Calculated properties

Within DFT (LDA), tetragonal RbKMgSnTe4 (P4222, no. 93) is found to have an energy relative to the I222 ordering of 44.97 meV atom⁻¹.